Computed values

crystal; symmetry; theory; remark; E_f [eV per atom]
Sc3PdGa3Ge2; P-62m; LDA; -; -0.81
Nb3S3SeTe2; Cm; r²SCAN; doubtful: it includes the strain energy of another functional's geometry; -0.95